Computed values

La2MoO5 (P4/m, No. 83) by r2SCAN meta-GGA -> theoretical density 6.19 g/cm^3, energy relative to competing phases -4 meV atom⁻¹, cohesive energy 6.65 eV/atom
AlMoO3(PO4) (R-3m) by r2SCAN+rVV10 -> net magnetization 0.00 Bohr magnetons per atom
Sc3Se5 (C2/m) by r2SCAN+rVV10 -> heat of formation -1.81 eV/atom
LaBi3O6 (P-1) by r2SCAN+rVV10 -> theoretical density 8.03 g/cm^3, energy relative to competing phases 85 meV atom⁻¹, cohesive energy 4.79 eV/atom
Sr2SiO4 (I4/mmm, No. 139) by r2SCAN meta-GGA -> net magnetization 0.00 Bohr magnetons per atom
Sr2RuO5 (C2, No. 5) by r2SCAN meta-GGA -> calculated E_gap 0.05 eV
β-Si3N4 (10-10) by r2SCAN meta-GGA (remark: may be polar) -> surface formation energy 2.62 J/m2; vs experimental value: Si3N4 (phase not stated): mean surface energy 1.8 J/m² (clean powder surface)
Sc5C2 (P-3m1, No. 164) by r2SCAN meta-GGA -> theoretical density 3.14 g/cm^3, energy relative to competing phases 2 meV atom⁻¹, cohesive energy 5.55 eV/atom, DOS at E_F 0.58 per eV per atom